Computed values

According to r2SCAN meta-GGA, wurtzite GaN (space group P63mc) has a density of 6.11 g/cm³, an energy above competing phases of -646 meV/atom and a cohesive energy of 4.47 eV/atom. In experiments on GaN (P63mc), the density is 6.1 g/cm³ (wurtzite, 300 K) and the cohesive energy is 4.48 eV per atom (wurtzite).

At the r2SCAN meta-GGA level, inverse trirutile Cr2WO6 shows a density of 6.85 g/cm³, an energy above competing phases of -14 meV/atom and a cohesive energy of 5.95 eV/atom. When it is measured, the density is 6.68 g/cm³.

At the r2SCAN meta-GGA level, orthorhombic calcium orthoplumbate (space group Pbam) shows a density of 6.04 g/cm³, an energy above competing phases of -41 meV/atom and a cohesive energy of 4.98 eV/atom.

At the r2SCAN meta-GGA level, tetragonal scandium nickel silicide (ScNi2Si2) (space group I4/mmm) shows a density of 5.29 g/cm³, an energy above competing phases of -36 meV/atom, a cohesive energy of 5.33 eV/atom and a states at Fermi level of 0.68 per eV per atom.

According to r²SCAN+rVV10, trigonal indium vanadium telluride (In2VTe4) (space group P-3m1) has a density of 5.69 g/cm³, an energy above competing phases of -5 meV/atom and a cohesive energy of 3.38 eV/atom.

At the r2SCAN meta-GGA level, tetragonal niobium iron phosphide (Nb4FeP) (space group P4/mcc) shows a density of 8.02 g/cm³, an energy above competing phases of 131 meV/atom, a cohesive energy of 5.99 eV/atom and a states at Fermi level of 0.80 per eV per atom.

At the r²SCAN+D4 level, C18H14O2N4 (space group C2/c) shows a density of 1.45 g/cm³ and an energy above competing phases of 211 meV/atom.

According to r2SCAN meta-GGA, Rb12Au5Bi (space group Immm) has a density of 4.50 g/cm³, an energy above competing phases of 41 meV/atom, a cohesive energy of 1.83 eV/atom and a states at Fermi level of 0.35 per eV per atom.